DFT results

DFT (PBEsol) run on HfZrN2 in I41/amd finished: formation energy from the elements = -1.97 eV/atom
DFT (PBEsol) run on iridium(IV) oxide, thin (100)-oriented layer, around 9 Å in thickness finished: E_vac − E_F = 6.34 eV
r2SCAN meta-GGA run on Sc8InGaAl2N12 in P-1, No. 2 finished: formation energy from the elements = -1.64 eV/atom
rev-vdW-DF2 run on SiH in P-3m1, No. 164, 2D form, 2-layer-thick film finished: cleavage energy = 0.20 J/m2
DFT (PBE) run on InP in P63/mmc, (10-10) surface, 13.4 Å film finished: E_vac − E_F = 5.28 eV; vs measured: InP (zincblende, F-43m): work function 4.65 eV (5e+15 carriers per cm³, 300 K, n-type, photoemission)
DFT (PBEsol) run on fcc actinium, (110) surface plane, film 5.9 angstroms in thickness (remark: doubtful) finished: DOS within ~0.2 eV of E_F = 1.949 states/eV per atom
B3LYP run on ordered Ge0.5Si2.5N4 in Pm, No. 6, neutral Si_{i}, supercell size: 28 atoms (remark: doubtful) finished: calculated widest band gap in the vicinity of the Fermi level = 2.316 eV
DFT (PBEsol) run on PbSn4Se5 in I4/mmm, No. 139, (110) surface plane, film 9.0 angstroms in thickness finished: EA = 3.90 eV
PET-OMAD-S (machine-learned potential) run on Hf3CN2 in P-3m1, No. 164 (remark: without LO-TO splitting) finished: ω_max(Γ) = 629 cm-1
PET-OMat-S (machine-learned potential) run on FeMoSi2 in P21, No. 4, (100) surface plane, film 9.3 angstroms in thickness finished: surface energy = 2.59 J/m2
DFT (PBEsol) run on lithium metatitanate in Immm, No. 71, (010) surface plane, film 3.9 angstroms in thickness finished: EA = 2.68 eV
DFT (PBE) run on zinc silicon diphosphide in P3m1, No. 156, Cu_{Zn}, 25% Cu doping (remark: doubtful: the k-mesh, or the interpolation on it, may be too coarse) finished: DOS within ~0.4 eV of E_F = 0.220 states/eV per atom